{"compound": "Mo(110) with half a monolayer of O adsorbed at three-fold hollows in a (2×1) pattern", "system": "N atom (in C2H6N; bonded to 2 C, and to 2 Mo of the surface) of reacted Ta(NMe2)5 (split into C8H24N4Ta (on Mo and O) and C2H6N (on Mo)), adsorption density 0.89 nm⁻²", "method": "r2SCAN+rVV10", "remark": "other products may be lower", "minimum bond distance r_min(N–C) [Å]": 1.46, "longest N–C bond [Å]": 1.47, "shortest N–Mo bond length to the surface [Å]": 2.17, "longest N–Mo bond length to the surface [Å]": 2.19, "height z (z = 0 at the top heavy atom of the adsorbate-free surface) [Å]": 0.7}
{"compound": "Ir(111), with a quarter layer of O in fcc hollows (2×2)", "system": "N atom (bonded to 2 C and Zr, and to Ir of the surface; one of 2 alike) of intact adsorbed Zr(NMe2)4, coverage 0.98 per nm²", "method": "r2SCAN+rVV10", "minimum bond distance r_min(N–C) [Å]": 1.47, "longest N–C bond [Å]": 1.48, "N–Zr bond length [Å]": 2.43, "adsorbate–substrate bond distance d(N–Ir) [Å]": 2.16, "height z (z = 0 at the top heavy atom of the adsorbate-free surface) [Å]": 1.1}
{"compound": "amorphous SiO2 after drying, with 1.4 free OH/nm² and exposed, strained Si centers", "system": "N atom (in C6H16HfN2; bonded to 2 C and Hf) of reacted Hf(NEtMe)4 (split into C6H16HfN2 (on O and Si) and 2 × C3H8N (on Si)), adsorption density 0.69 nm⁻²", "method": "r2SCAN+rVV10", "remark": "one small patch, and a learned potential made the glass; the surface is metastable, as it has a lower form; other products may be lower", "minimum bond distance r_min(N–C) [Å]": 1.44, "longest N–C bond [Å]": 1.46, "N–Hf bond length [Å]": 2.03, "height z (z = 0 at the top heavy atom of the adsorbate-free surface) [Å]": 2.5}
{"compound": "monoclinic HfO2(-111) hydroxylated to 2.3 bridged and 2.3 terminal OH groups/nm²", "system": "N atom (in C7H12HfNO; bonded to 2 C and Hf, and to Hf of the surface) of the adsorbed product of the step O-Hf(C5H5)(NMe2)2* + H2O → O-Hf(C5H5)(NMe2)(OH)* + HNMe2 (earlier: HfCp(NMe2)3 binds at O-H and loses NMe2 as HNMe2), adsorption density 0.76 nm⁻²", "method": "r2SCAN+rVV10", "remark": "the product may have lower forms", "minimum bond distance r_min(N–C) [Å]": 1.47, "longest N–C bond [Å]": 1.48, "N–Hf bond length [Å]": 2.19, "adsorbate–substrate bond distance d(N–Hf) [Å]": 2.42, "height z (z = 0 at the top heavy atom of the adsorbate-free surface) [Å]": 0.7}
{"compound": "clean Cu(111) surface", "system": "N atom (bonded to 2 C, and to Cu of the surface) of intact adsorbed imidazole, adsorption density 1.14 nm⁻²", "method": "r2SCAN+rVV10", "minimum bond distance r_min(N–C) [Å]": 1.32, "longest N–C bond [Å]": 1.38, "adsorbate–substrate bond distance d(N–Cu) [Å]": 2.01, "height z (z = 0 at the top heavy atom of the adsorbate-free surface) [Å]": 2.2}
{"compound": "(2×2)-O/Ru(0001) (0.25 ML, hcp hollow)", "system": "N atom (in C6H18N3Ti; bonded to 2 C and Ti, and to Ru of the surface) of the adsorbed product of the step Ti(NMe2)4 → Ti(NMe2)3* + NMe2*, adsorption density 0.99 nm⁻²", "method": "r2SCAN+rVV10", "remark": "the product may have lower forms", "minimum bond distance r_min(N–C) [Å]": 1.46, "longest N–C bond [Å]": 1.47, "N–Ti bond length [Å]": 2.11, "adsorbate–substrate bond distance d(N–Ru) [Å]": 2.21, "height z (z = 0 at the top heavy atom of the adsorbate-free surface) [Å]": 1.3}
{"compound": "clean α-Al2O3(0001)", "system": "N atom (bonded to 2 C and W, and to Al of the surface; one of 2 alike) of intact adsorbed W(NtBu)2(NMe2)2, adsorption density 0.73 nm⁻²", "method": "r2SCAN+rVV10", "minimum bond distance r_min(N–C) [Å]": 1.47, "longest N–C bond [Å]": 1.48, "N–W bond length [Å]": 2.20, "adsorbate–substrate bond distance d(N–Al) [Å]": 1.90, "height z (z = 0 at the top heavy atom of the adsorbate-free surface) [Å]": 2.1}
{"compound": "hydroxyl-terminated beta-Ga2O3 (010) surface carrying 5.8 OH/nm² at terminal sites and 5.8 OH/nm² at bridging sites", "system": "N atom (in C9H24HfN3; bonded to 2 C and Hf; one of 3 alike) of the adsorbed product of the step O-H* + Hf(NEtMe)4 → O-Hf(NEtMe)3* + HNEtMe, adsorption density 0.73 nm⁻²", "method": "r2SCAN+rVV10", "remark": "the product may have lower forms", "minimum bond distance r_min(N–C) [Å]": 1.45, "longest N–C bond [Å]": 1.46, "N–Hf bond length [Å]": 2.08, "height z (z = 0 at the top heavy atom of the adsorbate-free surface) [Å]": 1.3}